First-principles data

## cubic LAO (space group Pm-3m, no. 221), +2% biaxial strain in the (001) plane
optB86b-vdW results
remark: without LO-TO splitting
highest optical phonon frequency at Γ: 714 1/cm

## GeSnS4, sheet
PBEsol results
remark: without LO-TO splitting
highest optical phonon frequency at Γ: 385 1/cm

## PbGeSi4N8 (space group R3m, no. 160)
GFN1-xTB (tight binding) results
remark: without LO-TO splitting
highest optical phonon frequency at Γ: 711 1/cm

## InMg (space group Pm-3m, no. 221)
MACE-MPA-0 (machine-learned potential) results
remark: without LO-TO splitting
highest optical phonon frequency at Γ: 154 1/cm